Calculated properties

Within r2SCAN, migration of the argon interstitial in tetragonal TiAl intermetallic [P4/mmm, no. 123] (Ar adjacent to 3 Ti and 3 Al at the highest saddle of the three-dimensional diffusion path, with host Al shifted out of lattice positions) (remark: run without spin, though r2SCAN would give the crystal moments) is found to have a shortest Ar-Ti distance of 2.18 Å, a shortest Ar-Al distance of 2.24 Å, a distance of Ar from the nearest ideal Al site (a vacated one) of 1.39 Å and a length of Ar's hop of 1.53 Å.